When the AbA BcB AbA BcB polytype of 4-layer MoSe₂ (anions in capital letters, lowest plane first, field D/ε0 applied along the stacking axis, positive bottom to top, atoms not allowed to move, steps give the vacuum over the slab relative to that under it, omitting the drop the field alone would produce) is calculated with DFT (LDA) (remark: not checked against measurements), the electrostatic potential step at -2 V/nm is -4589.6 mV, the electrostatic potential step at -1 V/nm is -2329.7 mV, the electrostatic potential step at -0.4 V/nm is -974.1 mV, the electrostatic potential step at 0 V/nm is -70.2 mV, the electrostatic potential step at 0.4 V/nm is 833.8 mV and the electrostatic potential step at 1 V/nm is 2189.4 mV. When an R-type WSe₂ homobilayer with AbA BcB stacking (anions in capital letters, lowest plane first, field D/ε0 applied along the stacking axis, positive bottom to top, atoms not allowed to move, steps give the vacuum over the slab relative to that under it, omitting the drop the field alone would produce) is calculated with DFT (LDA) (remark: not checked against measurements), the electrostatic potential step at -2 V/nm is -2311.9 mV, the electrostatic potential step at -1 V/nm is -1189.2 mV, the electrostatic potential step at -0.4 V/nm is -515.8 mV, the electrostatic potential step at 0 V/nm is -66.7 mV, the electrostatic potential step at 0.4 V/nm is 382.4 mV and the electrostatic potential step at 1 V/nm is 1055.7 mV.